We ran DFT (r2SCAN) on a neutral vacancy on the vanadium sublattice (site 2 of 2) in orthorhombic V-Fe-Ga compound V₂FeGa (#40) (32-atom cell) and found that its average nearest-neighbor outward relaxation at the defect site is 0.000 angstrom and its largest displacement magnitude among host-lattice atoms is 0.184 angstrom.
When Ta6Nb6Pd3Pt (R3) is calculated with DFT (r2SCAN), the formation energy is -0.24 eV per atom.
We ran DFT (PBEsol) on Y2HoCs3Se6 (C2/m) and found that its average distance between Ho and its 6 nearest neighbours is 2.862 angstrom and its average distance between Y and its 6 nearest neighbours is 2.868 angstrom.
We ran SevenNet-l3i5 (machine-learned potential) on a neutral vacancy on the Ge sublattice (site 1 of 3) in tetragonal yttrium copper nickel germanide (Y₂CuNi₃Ge₄) (#115) (30-atom cell, from the pure elements) and found that its E_form is 1.40 eV.
We ran DFT (r2SCAN) on orthorhombic niobium platinum germanide (NbPtGe) (#62) and found that its mean atomic volume is 16.0 A^3/atom.
When a Mn-for-Co substitution in rhombohedral tantalum cobalt nickel silicide (TaCoNiSi₃) (#160) (1 in 4) is calculated with r2SCAN+rVV10, the electronic DOS in a window of about ±0.4 eV centered on the Fermi energy is 0.260 states/eV per atom.
When a neutral Au-on-Ga antisite defect (site 1 of 2) in orthorhombic V-Au-Ga compound V₁₂AuGa₃ (#47) (32-atom cell, from the pure elements) is calculated with r2SCAN+SOC (remark: doubtful: it includes the strain energy of another functional's geometry), the E_form is 0.19 eV.
We ran r2SCAN+rVV10 on trigonal ZrNbCGe(112̄0) (#164) (4.9 Å film) and found that its WF is 3.70 eV.